DFT results

Task: estimate the revPBE result for a (001) slab of high-temperature clinoenstatite (MgSiO₃) (9.9 Å slab) (remark: doubtful: it includes the strain energy of another functional's geometry).
Answer: surface energy σ 0.96 J m-2

Task: estimate the AM05 result for a (001) slab of face-centered cubic Ir (5.8 Å slab) (remark: doubtful: it includes the strain energy of another functional's geometry).
Answer: surface energy σ 3.24 J m-2

Task: estimate the WC result for the (11-20) surface of YSi2 in P6/mmm (8.1 Å film) (remark: doubtful: it includes the strain energy of another functional's geometry).
Answer: surface energy σ 0.78 J m-2

Q: What does DFT-r2SCAN give for the (001) surface of RuSe2 in Pa-3 (11.9 Å film) (remark: doubtful: it includes the strain energy of another functional's geometry)?
A: The surface energy σ is 1.06 J m-2.

In the lab, Cu (Fm-3m) shows a mean surface energy of 1.725 J/m² (crystal-vapour).
Q: What does DFT-PBE give for a (110) slab of cubic Cu in Fm-3m, No. 225 (8.9 Å slab)?
A: The surface energy σ is 1.91 J m-2.

Task: estimate the DFT (LDA) result for the (111) surface of Tl2SnCl6 in Fm-3m (5.9 Å film).
Answer: surface energy σ 0.14 J m-2

Q: What does revTPSS give for a (0001) slab of trigonal Cd₂SrAs₂ in P-3m1, No. 164 (7.3 Å slab) (remark: doubtful: it includes the strain energy of another functional's geometry)?
A: The surface energy σ is 0.51 J m-2.

Q: What does PBE+D3(BJ) give for a (11-20) slab of rhombohedral SnZnAsSb in R3m, No. 160 (10.6 Å slab) (remark: doubtful: it includes the strain energy of another functional's geometry)?
A: The surface energy σ is 0.66 J m-2.

Q: What does DFT-PBEsol give for a (010) slab of orthorhombic Cd₃Se₂S in Cmc2₁, No. 36 (11.0 Å slab)?
A: The surface energy σ is 0.33 J m-2.

Task: estimate the optB88-vdW result for a (010) slab of orthorhombic Ti₃CN₂ in Immm, No. 71 (4.2 Å slab) (remark: doubtful: it includes the strain energy of another functional's geometry).
Answer: surface energy σ 1.77 J m-2

Task: estimate the SevenNet-0 (machine-learned potential) result for a (11-20) slab of hexagonal SnCuCo in P6₃/mmc, No. 194 (4.2 Å slab).
Answer: surface energy σ 0.50 J m-2

Q: What does DFT-PBEsol give for a (11-20) slab of trigonal SnCdP₂ in P3m1, No. 156 (6.2 Å slab)?
A: The surface energy σ is 0.55 J m-2.